{"formula": "MgCuSn", "sg": "F-43m, cubic", "case": "(110)-oriented surface, 8.8 Å slab", "xc": "LDA", "remark": "doubtful", "density of electronic states g(E) within roughly 0.2 eV on either side of the Fermi level [states/eV per atom]": 0.560}
{"formula": "TlBiS2", "sg": "R-3m, rhombohedral", "case": "(11-20)-oriented surface, 8.3 Å slab", "xc": "PBE", "ionisation energy [eV]": 4.80}
{"formula": "CsCl-type CoGa", "case": "(110)-oriented surface, 12.2 Å slab", "xc": "PBE", "specific surface energy [J m⁻²]": 1.38}
{"formula": "Co2NiSi6", "sg": "I4/mmm", "xc": "PBE", "a-axis length [Å]": 3.797, "c-axis length [Å]": 16.13, "volumetric mass density [g/cm3]": 4.927, "average nearest-neighbour interatomic distance [Å]": 2.312, "min. internuclear distance [Å]": 2.300}
{"formula": "Ca2As5P", "sg": "Cm, monoclinic", "xc": "PET-OMAD-S (machine-learned potential)", "enthalpy of formation [eV per atom]": -0.59}
{"formula": "Zn2SSe", "sg": "P3m1, trigonal", "xc": "HSE06@PBE", "calculated Eg (direct) [eV]": 2.636}
{"formula": "SnGe", "sg": "P63/mmc, hexagonal", "case": "(10-10)-oriented surface, 10.1 Å slab", "xc": "PBE", "work function Φ [eV]": 4.13}
{"formula": "Mg3ZnSe4", "sg": "Pm-3m, cubic", "xc": "PET-OMat-S (machine-learned potential)", "G_Hill [GPa]": 38.95, "Young's modulus (Voigt–Reuss–Hill average) [GPa]": 95.53, "maximum phonon frequency at Γ (simulation cell) [1/cm]": 212.8, "ν_VRH": 0.226, "vL (polycrystal) [km/s]": 4.902, "transverse wave speed cT in a polycrystalline solid [km/s]": 2.916}
{"formula": "CaF2-type CoSi2", "case": "(111)-oriented surface, 9.2 Å slab", "xc": "LDA", "density of electronic states g(E) within roughly 0.2 eV on either side of the Fermi level [states/eV per atom]": 0.725}
{"formula": "CSi2", "sg": "Imma, orthorhombic", "case": "(100)-oriented surface, 7.7 Å slab", "xc": "PBEsol", "average nearest-neighbour interatomic distance [Å]": 1.787, "extent of the slab's atomic coordinates along the surface normal [Å]": 6.476, "min. internuclear distance [Å]": 1.503}
{"formula": "eta-AuSn4", "sg": "Ccce, orthorhombic", "case": "(001)-oriented surface, 9.8 Å slab", "xc": "r2SCAN", "density of electronic states g(E) within roughly 0.2 eV on either side of the Fermi level [states/eV per atom]": 0.428}
{"formula": "CoNiSi4", "sg": "P4/mmm", "xc": "MACE-MPA-0 (machine-learned potential)", "V/N [Å3/atom]": 13.1}
{"formula": "Rh2Sn", "sg": "Pnma, orthorhombic", "case": "(010)-oriented surface, 6.3 Å slab", "xc": "r2SCAN", "density of electronic states g(E) within roughly 0.2 eV on either side of the Fermi level [states/eV per atom]": 0.924}
{"formula": "YScSi3N4O3", "sg": "Cmm2, orthorhombic", "xc": "revPBE", "remark": "doubtful: it includes the strain energy of another functional's geometry", "energy of mixing ΔE_mix (reference states: Y2Si3N4O3 and Sc2Si3N4O3, both in space group P-421m) [meV/atom]": 3.641}
{"formula": "SnGeO4", "sg": "P-421m, tetragonal", "case": "(100)-oriented surface, 9.2 Å slab", "xc": "RPBE", "ionisation energy [eV]": 7.84}
{"formula": "Ta3VSe8", "sg": "C2/m, monoclinic", "case": "sheet, 2L", "xc": "PBE+D3(BJ)", "work function Φ [eV]": 4.85}
{"formula": "BaCuRuAs2", "sg": "I-4m2", "case": "Ca substituting for Ba, 1 in 5", "xc": "PBE", "density of electronic states g(E) within roughly 0.4 eV on either side of the Fermi level [states/eV per atom]": 0.759}
{"formula": "In2GaTe2Se", "sg": "P3m1, trigonal", "xc": "PBEsol", "bulk modulus [GPa]": 50}
{"formula": "SnSi5C3Ge3", "sg": "P1, triclinic", "case": "P substituting for Ge (P(Ge)) (site 1 of 3), 1 out of 6", "xc": "PBE", "density of electronic states g(E) within roughly 0.4 eV on either side of the Fermi level [states/eV per atom]": 0.168}
{"formula": "Ta3Al5", "sg": "Pmmm", "xc": "PBE", "a-axis length [Å]": 3.869, "unit-cell parameter b [Å]": 4.084, "c-axis length [Å]": 8.316}
{"formula": "NiPS3", "sg": "C2/m, monoclinic", "case": "neutral Ni-on-S antisite defect (Ni(S)) (site 2 of 2), periodic cell with 30 atoms", "xc": "vdW-DF", "total spin moment per cell [μ_B]": 0.000, "highest spin moment of any atom [μ_B]": 1.128}
{"formula": "LiCaMg2", "sg": "P4/mmm, tetragonal", "xc": "PBEsol", "⟨vF⟩ [10⁵ m/s]": 5.412, "G_Hill [GPa]": 18.72, "Young's modulus (Voigt–Reuss–Hill average) [GPa]": 45.48, "c11 [GPa]": 40.81, "c12 [GPa]": 15.49, "c13 [GPa]": 21.42}
{"formula": "orthorhombic FeTe2", "case": "(001)-oriented surface, 11.5 Å slab", "xc": "r2SCAN", "remark": "doubtful", "density of electronic states g(E) within roughly 0.2 eV on either side of the Fermi level [states/eV per atom]": 0.281}
{"formula": "AuCdSn8", "sg": "C222", "case": "(010) surface, 5.9 Å film", "xc": "MACE-MPA-0 (machine-learned potential)", "specific surface energy [J m⁻²]": 0.34}